Simulation summary

When CsCl-type TlBr (carriers: electrons) is calculated with a thermal average over PBEsol's bands (fitted to HSE06's, with spin-orbit coupling), the HSE06 conductivity effective mass of electrons is 0.304 m0.
We ran a thermal average over PBEsol's bands (fitted to HSE06's) on RbInSe2 (space group I4/mcm) (carriers: electrons) and found that its HSE06 conductivity effective mass of electrons is 0.254 m0.